Calculated properties

Within r²SCAN+rVV10, the (01-1) surface of Sn<sub>15</sub>CH<sub>64</sub> (space group P1) is found to have a surface energy of 0.08 J/m2.